| compound | symmetry | case | functional | remark | activation energy of diffusion at a fixed vacancy concentration [eV] |
|---|---|---|---|---|---|
| Mo3Al | Pm-3n | beryllium diffusing by the vacancy mechanism, starting from Be on Mo's site and a vacancy of Mo, whose lowest pair has Be moved to Al's site | optB86b-vdW on r2SCAN geometries | the same calculation in r2SCAN missed its lab check; an upper bound | 1.98 |